r²SCAN+rVV10 shifted to the HSE06 gap run on C14H12F12I2N2 (space group P-1) finished: refractive index at 589 nm for light polarized at 46° to a = 1.56, refractive index n at 34° from [010] (λ = 589 nm) = 1.58, principal index of refraction at λ = 589 nm with vibration direction 36° from c = 1.79
r²SCAN+rVV10 shifted to the HSE06 gap run on AgTlTeO3 (space group Iba2) finished: real part of the refractive index for E ∥ a at 589 nm = 2.40, n (E ∥ b, λ = 589 nm) = 2.44, refractive index nc at 589 nm = 2.46
r²SCAN shifted to the HSE06 gap run on CaBi6V4O20 (space group P-1) finished: refractive index n at 35° from [010] (λ = 589 nm) = 2.25, refractive index n at 55° from [010] (λ = 589 nm) = 2.32, refractive index at 589 nm for light polarized at 29° to a = 2.33
r²SCAN shifted to the HSE06 gap run on AgPO2F2 (space group C2/c) finished: n (E ∥ b, λ = 589 nm) = 1.54, real part of the refractive index for E ∥ a at 589 nm = 1.55, refractive index at 589 nm normal to the ab plane = 1.57
r²SCAN shifted to the HSE06 gap run on Np3AgRb2O12 (space group R-3m) finished: n⊥c (λ = 589 nm) = 2.38, refractive index nc at 589 nm = 2.23
r²SCAN+rVV10 shifted to the HSE06 gap run on CsRbHgBr4 (space group P21/m) finished: refractive index at 589 nm for light polarized at 42° to a = 1.85, n (E ∥ b, λ = 589 nm) = 1.88, principal index of refraction at λ = 589 nm with vibration direction 21° from c = 1.89
r²SCAN+rVV10 shifted to the HSE06 gap run on C15H13N3O2S (space group P-1) finished: refractive index at 589 nm for light polarized at 23° to a = 1.72, principal index of refraction at λ = 589 nm with vibration direction 30° from c = 2.01, refractive index n at 28° from [010] (λ = 589 nm) = 2.75
r²SCAN+rVV10 shifted to the HSE06 gap run on PS3F (space group Pc) finished: refractive index at 589 nm nearly normal to the ab plane = 2.12, n (E ∥ b, λ = 589 nm) = 2.20, refractive index at 589 nm for light polarized at 9° to a = 2.20
r²SCAN+rVV10 shifted to the HSE06 gap run on SnFrP (space group P63mc) finished: n⊥c (λ = 589 nm) = 3.90, refractive index nc at 589 nm = 3.17
r²SCAN+U shifted to the HSE06 gap run on Zn3Co3(AsO4)4 (space group P21/c) finished: refractive index n at 589 nm for polarisation normal to (100) = 1.84, n (E ∥ b, λ = 589 nm) = 1.88, refractive index nc at 589 nm = 1.88
r²SCAN+U+rVV10 shifted to the HSE06 gap run on SnFe2Cl8 (space group C2/m) finished: n (E ∥ b, λ = 589 nm) = 1.92, refractive index at 589 nm for light polarized at 36° to a = 2.24, principal index of refraction at λ = 589 nm with vibration direction 24° from c = 2.45
r²SCAN+rVV10 shifted to the HSE06 gap run on ULaCa2S6 (space group R3) finished: n⊥c (λ = 589 nm) = 2.43, refractive index nc at 589 nm = 2.44